DFT results

* V_O with added N near the a-HfO2/a-InGaZn4O7 interface, 2.7 Å into the a-InGaZn4O7 from interface 1: HSE06 (remark: one site in one model) net spin moment, q = +3 2 μ_B, shortest bond distance from the N atom, to a neighbouring O, charge state +3 1.241 Å, Q(N) from IAO analysis, charge state +3 -0.32 e, Hirshfeld spin on the main spin-bearing atom, N, q = +3 1.10 μ_B
* an O vacancy near the interface of HfO2/SiO2 on Si(001), 1.6 Å into the amorphous HfO2 from interface 2, the first interface of SiO2 with HfO2, at a site bonded to 3 Hf: HSE06 (remark: one site in one model; the defect moves or rebonds away from this site) net spin moment, q = +2 0.00 μ_B, minimum Hf–Hf distance across the vacancy (q = +2) 3.34 Å